First-principles data

PBEsol ΔSCF on HSE06 geometries gives a Zr atom (bonded to 7 O at 2.21 to 2.67 Å and 1 Zr at 3.68 Å; 2.0 Å from the defect's centre; 2.4 Å into the amorphous ZrO2 from the interface) at an O vacancy (charge -2; 4.2 Å into the amorphous ZrO2 from the interface) in a stack of non-crystalline ZrO2 layer over a non-crystalline Al2O3 underlayer (remark: atoms' shifts narrowly missed their lab check; one small model of the interface) a change in the same atom's Zr 3d binding energy on introducing the defect of -2.06 eV, an initial-state component of the Zr 3d CLS vs. the same atom in the defect-free cell of -1.04 eV and a final-state component of the Zr 3d CLS vs. the same atom in the defect-free cell of -1.02 eV.
PBEsol on HSE06 geometries predicts that Ti-site Pt in rutile TiO2 (charge +2, spin 1, about C1 symmetry, nucleus: Ti with 6 O at 1.81 to 2.14 Å, 2.14 Å from the atom with the most spin, mean of 2 alike) has a net unpaired spin inside the atomic Voronoi polyhedron of -0.010 electrons.
r²SCAN on HSE06 geometries gives Hf-site Mn in hafnon (HfSiO4) (charge +2, spin 5/2, about Cs symmetry, nucleus: Si with 4 O at 1.60 to 1.66 Å, 2.64 Å from the atom with the most spin) (remark: the isotropic part lacks core polarization) an isotropic ²⁹Si hyperfine parameter A_iso of -3.64 MHz and an axial spin-dipolar term b of the ²⁹Si A-tensor (A∥ = a_iso + 2b) of -0.67 MHz.
r²SCAN+rVV10 gives the etch step (*O)3SiF + HF(g) → (*O)2SiF2 + *OH (HF breaking the Si-O back bond) on α-quartz SiO2(10-10) with a vicinal silanol density of 7.6 nm⁻² (cell area 1.31 nm²) a Si-F distance at the transition state (a bond that the reaction forms) of 2.06 Å, a O-H distance at the transition state (a bond that the reaction forms) of 1.11 Å, a scissile F–H bond length in the transition structure of 1.27 Å, a scissile Si–O bond length in the transition structure of 1.78 Å and a lower limit for the imaginary reaction-coordinate frequency of the activated complex of 462 cm-1.
RPBE//r²SCAN+rVV10 predicts that the reaction N(surface) + 3/2 F2(g) → 3 F(surface) + 1/2 N2(g) on GaN(10-10), starting from the clean surface, with 2.0 N per nm² each exchanged for 3 F (0.99 nm² supercell) (remark: not checked against measurements) has a mean reaction energy between zero coverage and this coverage of -10.60 eV.
r²SCAN+rVV10 gives an isolated Ta adatom on Nb(110) a minimum adatom–Nb distance in the ground-state adsorption geometry of 2.53 Å, a height h at the preferred adsorption site, above the top atom of the clean surface of 1.76 Å, a Bader charge at the most stable site of -0.24 e and a magnitude of the adatom's Hirshfeld magnetic moment (spin only) at the lowest-energy site of 0.73 μ_B.
r²SCAN with HSE06 band edges predicts that Al-site Sr in InAl3P4 [P-43m] (ordered alloy, chemical potentials referenced to the elemental phases) (remark: not converged with the cell's size; not checked against measurements) has a formation energy with the Fermi level at midgap of 1.38 eV and an equilibrium charge state for a mid-gap Fermi level of -1 e.
harmonic transition-state theory on rev-vdW-DF2 gives the reaction Ir(EtCp)(cod)* → Ir(cyclo[CCH2CH2CHCHCH2CH2CH])(EtCp)* + H* on Ir(211) precovered with 7.7 NH per nm² (1.82 nm² cell, cod: 1,5-cyclooctadiene) (remark: this method missed its lab check on clean surfaces' barriers; any barrier to entering the layer is left out; may be too fast, as any rise to the separated fragments isn't counted) a log10(reaction probability per collision from the gas) at 300 °C, site blocking by the layer ignored of -3.7.
r²SCAN+rVV10 predicts that the reaction Te (adatom) + As (top layer) → Te (top layer) + As (adatom) (incorporation of an adatom) on clean GaAs(110) (1.35 nm² cell) has a Bader atomic charge of the Te adatom of -0.27 e and a net Bader charge of the top-layer Te atom of -0.52 e.
RPBE//rev-vdW-DF2 gives the reaction cyclo[CH(Si)CHCHCHCH]* → (Cp)* + Si* on Si-terminated HfSi(210) (axes b < c < a) (remark: not checked against measurements) a reaction energy E_rxn, non-interacting separate adsorbates of -0.85 eV.
r2SCAN gives Pt diffusion along the coincidence interface of Rh(111) with Ti-terminated TiN(111) (matched at 16:13 surface cells, rotated by 13.9°, TiN strained by -0.4% and -0.4%) (remark: this method missed its lab check; an idealized interface; metastable, as the host can rebuild around the defect) a relative stability of the Pt_Rh–V_Rh pair (energy above the most stable Pt state there) of 1.38 eV.
HSE06-D3(BJ) on r²SCAN+rVV10 geometries gives one H2 molecule on free-standing graphene with a trivacancy (dissociated and chemisorbed) (remark: bonds of the sheet break open; one such state, which may not be the lowest) a total m_spin of 2 μ_B.
LAK on r²SCAN geometries gives a Ga atom (bonded to 5 O at 1.85 to 2.03 Å) in amorphous gallium zinc oxide with an atomic Ga:Zn ratio of 1:1 (quenched sample no. 5, free of defects) (remark: such values missed their lab check; a learned potential made the glass) a quadrupole interaction constant C_Q of the ⁷¹Ga nucleus of -15.1 MHz.
r²SCAN+rVV10 predicts that polar orthorhombic (Pca21) Hf0.75Zr0.25O2 with Si on 3.12% of the cation sites (stress-free, one quasi-random Hf23Zr8SiO64 cell, single domain, axis 1 the long one and 3 along the polarization as counted from fluorite) (remark: not checked against measurements) has an e33 of -1.58 C/m2, an e31 of -1.97 C/m2, an e32 of -1.51 C/m2, an e15 of -0.41 C/m2 and an e24 of 1.02 C/m2.
r2SCAN predicts that AlP (space group F-43m) doped with Ge to 1.5×10²¹ cm⁻³ (6.25% substitution of P) (neutral dopants on a regular lattice, r2SCAN cell of the dopant-free crystal, SOC off) (remark: not checked against measurements; its carriers are neither clearly free nor bound; the valence band edge is ill-defined) has a shift caused by doping in the lowest of the levels split from the top of the valence band of -0.383 eV, a spectral weight in the lowest-energy level arising from valence band edge splitting of 34 %, a doping-induced shift of the second-lowest sublevel of the split valence band edge of 0.446 eV and a VBM spectral weight (second split component from the bottom) of 64 %.
rev-vdW-DF2 gives CHOH adsorbed on Mo(110) precovered with 1.8 CH2CHCHCH2 per nm² (1.12 nm² cell) (remark: the layer has a lower arrangement that the search missed) a minimum adsorbate–surface C–Mo distance of 2.17 Å, a minimum adsorbate–surface H–Mo distance of 1.92 Å, a length of the C–H bond in the adsorbed state of 1.19 Å, a length of the C–O bond in the adsorbed state of 1.41 Å and a length of the O–H bond in the adsorbed state of 0.98 Å.
r²SCAN+rVV10 predicts that an F atom (bonded to Si; one of 4 alike) of intact adsorbed SiF4 on hydroxylated wurtzite ZnO(0001), with 5.6 bridging OH per nm² (coverage 0.92 per nm²) (remark: the slab has an unscreened polarization field; a bond of the surface opens) has a bond length d(F-Si) of 1.58 Å and a height above the topmost non-hydrogen atom of the adsorbate-free surface of 2.7 Å.
transition-state theory on rev-vdW-DF2//r²SCAN+rVV10 predicts that the etch step (*Si)3SiBr + H2O(g) + H2O(g) → (*Si)3Si(OH) + HBr(g) + H2O(g) (H2O replacing Br, with a second H2O as the proton's relay) on slab of Si(111) whose top-layer atoms are each capped with one Br (cell area 1.15 nm²) (remark: r2SCAN+rVV10 missed its lab check on barriers) has a decadic logarithm of the barrier-crossing rate constant in s⁻¹ from the adsorbed state at 25 °C of -15.7, a decadic logarithm of the barrier-crossing rate constant in s⁻¹ from the adsorbed state at 250 °C of -5.8 and a decadic logarithm of the barrier-crossing rate constant in s⁻¹ from the adsorbed state at 600 °C of -0.7.
DD-r²SCAN gives Si on Hf's site next to Si on Hf's site in monoclinic HfO2 [P21/c] (net spin 0 μB at charge 0 and 1 μB at charge -1) (remark: one charge is never the lowest (negative U); from an extrapolated curve; such values missed their lab check) an energy released on relaxing charge state -1 from the equilibrium geometry of charge state 0 to its own of 2.92 eV.
rev-vdW-DF2 gives *Ti(CH3)Cl3 + *SiCl3 → *Ti(CH3)Cl2 + *SiCl4 on the mixed Si/Ti-terminated Ti5Si3(0001) surface (remark: this method puts whole depositions too far uphill; the program warned about an electronic state) a reaction energy E_rxn, non-interacting separate adsorbates of 0.55 eV.
PBEsol on r²SCAN+rVV10 geometries gives a (001) superlattice of perovskite SrTiO3 and SrZrO3 (1 and 3 cation planes in turn, stress-free, space group Pc, pseudocubic axes a ≤ b) (remark: not checked against measurements) a mean Z*aa(Zr) of 5.96 e, a mean Born charge of zirconium in the b direction of 5.96 e, a mean Zr Born charge Z* parallel to the c axis of 6.15 e, a mean Z*aa(O) of -2.78 e, a mean Born charge of oxygen in the b direction of -2.78 e and a mean O Born charge Z* parallel to the c axis of -2.85 e.
r²SCAN-D4/SMD//B3LYP-D4 gives H3O⁺-assisted Si–O bond cleavage by HF in the low-k organosilicate cluster model Si(OSiH3)2(CH3)-OSiH3 in aqueous solution (reactants plus 3 explicit H2O, preformed etchant complex conc. 1 M, associative mechanism) (remark: this method missed its lab check) a G(reactant complex) − G(separated reactants) at 25 °C of 31.1 kJ/mol, a Gibbs energy change at 25 °C on going from the separated reactants to transition state 1 (Si-F formation accompanied by 2 H transfers) of 83.5 kJ/mol, a ΔG for forming the first intermediate, an adduct, from the separate reactants at 25 °C of 82.0 kJ/mol, a ΔG(IM2) relative to isolated reactants (adduct, T = 25 °C) of 61.3 kJ/mol and a ΔG of the product complex vs. separated reactants (25 °C) of 26.5 kJ/mol.
DD-PBE0 on HSE06 geometries gives Na on Al's site in α-Al2O3 [R-3c] (charge +1, spin 3/2, about C3 symmetry, nucleus: Al with 6 O at 1.78 to 2.03 Å, 1.96 Å from the atom with the most spin, mean of 3 alike) (remark: the ground state is unsure) a ²⁷Al CQ of 5.03 MHz and a net unpaired spin inside the atomic Voronoi polyhedron of -0.007 electrons.
transition-state theory on HSE06-D3(BJ)//r²SCAN+rVV10 with a ωB97M-V cluster correction gives the reaction N-H* + LaCp3 → N-La(C5H5)2* + CpH (first ligand exchange) on (0001)-oriented beta-Si3N4 with surface concentrations of 6.0 NH2/nm2 and 6.0 NH/nm2 (cell area 1.50 nm²) (remark: r2SCAN+rVV10 missed its lab check on barriers; the products lie above the transition state) a decadic logarithm of the unimolecular rate constant (s⁻¹) for reaction of the adsorbed complex at 100 °C of -8.1, a decadic logarithm of the unimolecular rate constant (s⁻¹) for reaction of the adsorbed complex at 200 °C of -3.4, a decadic logarithm of the unimolecular rate constant (s⁻¹) for reaction of the adsorbed complex at 300 °C of -0.4 and a decadic logarithm of the unimolecular rate constant (s⁻¹) for reaction of the adsorbed complex at 400 °C of 1.7.